First-principles data

| compound | symmetry | case | theory | remark | result |
|---|---|---|---|---|---|
| orthorhombic La$_6$BO$_6$N$_3$ | Cmcm | (011)-oriented surface, terminated by ON (out of LaO$_2$N) over LaO (out of LaO$_2$N) and La, from the bulk band edges | hybrid DFT (HSE06) | - | ionization potential 4.00 eV |
| tetragonal CdP$_2$ | I4$_1$22 | substitutional nitrogen impurity at the phosphorus site (NP), defect formation energy minimized over growth conditions | r²SCAN with HSE06 band edges | - | formation energy with Fermi level in mid gap 1.85 eV |
| orthorhombic BeBr$_2$ | Ibam | (010)-oriented surface, terminated by Br over Be | r²SCAN+rVV10 | - | surface energy 0.10 J/m² |
| Co0.75Zn0.25PtF6 | R-3 | random alloy | r²SCAN+U | - | volume 12.3 Å³ per atom |
| rhombohedral MgCN$_2$ | R$\bar{3}$m | substitutional sulfur impurity at the nitrogen site (SN) | hybrid DFT (HSE06) | - | transition level above valence band (-2/-3) 4.90 eV; transition level below conduction band (-2/-3) 0.18 eV |
| orthorhombic CsAlBr$_4$ | Pnma | (001)-oriented surface, terminated by Br over Br and CsBr$_2$, from the bulk band edges | hybrid DFT (HSE06) | - | ionization potential 8.06 eV |
| orthorhombic Ba$_2$MgBi$_2$ | Cmc2$_1$ | (010)-oriented surface, terminated by Ba over Bi | r²SCAN+rVV10 | - | tensile surface stress averaged over directions 0.0 N/m |
| orthorhombic CaGaO(BO$_3$) | Ccc2 | substitutional silicon impurity at the boron site (SiB) | r²SCAN with HSE06 band edges | - | unpaired electrons (charge +1) 0.00; unpaired electrons (charge 0) 1; unpaired electrons (charge -1) 0.00 |
| cubic K$_4$GeSe$_4$ | P$\bar{4}$3n | native selenium interstitial (Se$_{\mathrm{i}}$) | r²SCAN+rVV10 with HSE06 band edges | - | zero phonon line (electron capture at charge +1) 2.54 eV; relaxation energy (electron capture at charge +1) 0.79 eV; emission peak if radiative (electron capture at charge +1) 1.75 eV; emission width at 300 K (electron capture at charge +1) 0.48 eV |
| triclinic ZnAl$_2$SeS$_3$ | P1 | (001)-oriented surface, terminated by half a layer of Al over 2 S, from the bulk band edges | hybrid DFT (HSE06) | - | ionization potential 7.43 eV |
| cubic CaIn$_2$O$_4$ | Fd$\bar{3}$m | native oxygen interstitial (O$_{\mathrm{i}}$) | hybrid DFT (HSE06) | further charges may be stable | transition level above valence band (+1/0) 0.86 eV; transition level below conduction band (+1/0) 2.70 eV; transition level above valence band (0/-2) 3.01 eV; transition level below conduction band (0/-2) 0.55 eV |
| Sc3FeC4 | Immm | (101) surface, ending in half a plane of Sc over Sc and 2 C | DFT (r2SCAN) | - | moment within spheres of topmost atoms (Fe) 2.19 μB |
| monoclinic CuVCl$_4$ | P2/m | - | r²SCAN+U+rVV10 | - | calculated layer band gap 0.00 eV; calculated layer gap of one spin 3.90 eV |
| tetragonal Mg$_7$NiO$_8$ | P4/mmm | (001)-oriented surface, terminated by MgNiO$_2$ over Mg$_2$O$_2$, from the bulk band edges | r²SCAN+U | - | ionization potential 5.41 eV |
| trigonal Sc$_4$C | P$\bar{3}$m1 | (10$\bar{1}$1)-oriented surface, terminated by Sc over Sc and C | DFT (r2SCAN) | - | moment within spheres of topmost atoms (Sc) 0.02 μB |
| C-type Dy$_2$O$_3$ | - | substitutional phosphorus impurity at the oxygen site (PO) | r²SCAN with HSE06 band edges | further charges may be stable | zero phonon line (hole capture at charge -1) 3.20 eV; relaxation energy (hole capture at charge -1) 0.95 eV; mean phonon energy (hole capture at charge -1) 49 meV; lower bound on the Huang Rhys factor (hole capture at charge -1) 19.1; classical barrier to nonradiative capture (hole capture at charge -1) 1.34 eV; emission peak if radiative (hole capture at charge -1) 2.25 eV |
| Be2TeSe | I-42d | - | DFT (r2SCAN) | - | volume 19.8 Å³ per atom |
| orthorhombic ZnGaON | Pca2$_1$ | (010)-oriented surface, terminated by ZnO over GaN | DFT (r2SCAN) | - | outer atoms move out from slab middle (Zn) -0.20 Å; outer atoms move out from slab middle (O) -0.01 Å |
| hexagonal La$_2$O$_3$ | - | substitutional germanium impurity at the lanthanum site adjacent to a substitutional hafnium impurity at the lanthanum site (GeLa–HfLa) | DFT (r2SCAN) | the host may rearrange around Ge_La–Hf_La(0); the host may rearrange around Ge_La–Hf_La(-2) | transition level above valence band (0/-2) 3.66 eV |
| Te$_{0.75}$Se$_{0.25}$O$_3$ | R$\bar{3}$c | random solid solution | DFT (r2SCAN) | - | mixing energy 14.6 meV/atom; interaction parameter 0.312 eV per shared site; density 6.16 g/cm³; volume above Vegard's law 0.0 % |
| YCuW2O8 | P-1 | Co on Cu's site | r²SCAN with HSE06 band edges | further charges may be stable | unpaired electrons (charge +1) 3; unpaired electrons (charge 0) 2 |
| Cu$_3$As$_{0.75}$Fe$_{0.25}$S$_4$ | I$\bar{4}$2m | random solid solution | DFT (r2SCAN) | - | mean sizes of spin moments in atomic spheres (Fe) 3.28 μB |
| tetragonal BaGaAlTe$_4$ | P4/nbm | gallium monovacancy (VGa) | r²SCAN+rVV10 with HSE06 band edges | further charges may be stable | zero phonon line (electron capture at charge +2) 1.34 eV; relaxation energy (electron capture at charge +2) 0.45 eV; emission peak if radiative (electron capture at charge +2) 0.89 eV; emission width at 300 K (electron capture at charge +2) 0.36 eV |
| orthorhombic YMoC$_2$ | Pnma | isolated Ni impurity | DFT (r2SCAN) | it replaces C; with a chemical potential of 0.0 eV for the replaced atom | heat of solution from its element 1.12 eV |
| La2ZnTiO6 | P21/c | O vacancy, site 4e at 0.34 0.22 0.04 | DD-RSH-CAM | - | transition level above valence band (+2/+1) 3.78 eV; transition level below conduction band (+2/+1) 2.12 eV; transition level above valence band (+1/0) 4.03 eV; transition level below conduction band (+1/0) 1.87 eV; transition level above valence band (0/-1) 4.26 eV; transition level below conduction band (0/-1) 1.64 eV |
| orthorhombic SrSnS$_3$ | Pnma | antisite sulfur on the tin sublattice (SSn), defect formation energy minimized over growth conditions | r²SCAN with HSE06 band edges | further charges may be stable | formation energy with Fermi level in mid gap 1.79 eV |
| monoclinic BaSrTiS$_4$ | P2$_1$/m | sulfur monovacancy (VS), at (0.92, 0.25, 0.64) on a 2e lattice site | r²SCAN+rVV10 with HSE06 band edges | further charges may be stable | transition level above valence band (+2/+1) 2.29 eV; transition level below conduction band (+2/+1) 0.84 eV; transition level above valence band (+1/0) 3.10 eV; transition level below conduction band (+1/0) 0.03 eV |
| monoclinic ZrO$_2$ | - | substitutional chlorine impurity at the oxygen site adjacent to a substitutional lanthanum impurity at the zirconium site (ClO–LaZr) | hybrid DFT (HSE06) | - | binding energy (positive if they attract) (Cl_O(+2) + La_Zr(0) → Cl_O–La_Zr(+2)) 0.98 eV; binding energy (positive if they attract) (Cl_O(+1) + La_Zr(-1) → Cl_O–La_Zr(0)) 0.66 eV; binding energy (positive if they attract) (Cl_O(0) + La_Zr(-1) → Cl_O–La_Zr(-1)) 0.61 eV |
| orthorhombic GdTi$_2$O$_5$ | Pbam | (101)-oriented surface, terminated by Ti over GdO$_2$, pattern: 2 of 2 that end so | r²SCAN+U | - | outer atoms move out from slab middle (Ti) -0.31 Å |
| α-Si$_3$N$_4$ | - | substitutional yttrium impurity at the silicon site (YSi), 6c (0.08, 0.51, 0) | hybrid DFT (HSE06) | - | transition level above valence band (+2/+1) 0.29 eV; transition level below conduction band (+2/+1) 5.85 eV; transition level above valence band (+1/0) 0.36 eV; transition level below conduction band (+1/0) 5.78 eV; transition level above valence band (0/-1) 1.48 eV; transition level below conduction band (0/-1) 4.66 eV |
| orthorhombic ScPt$_2$Si | Cmcm | (001)-oriented surface, terminated by half a layer of ScSi over Pt | DFT (r2SCAN) | - | outer atoms move out from slab middle (Sc) -0.46 Å; outer atoms move out from slab middle (Si) -0.47 Å |
| triclinic Ba$_2$NdMoO$_6$ | P$\bar{1}$ | (1$\bar{1}$1)-oriented surface, terminated by O over O and O, from the bulk band edges | r²SCAN+U | 4f levels left out | ionization potential 4.03 eV |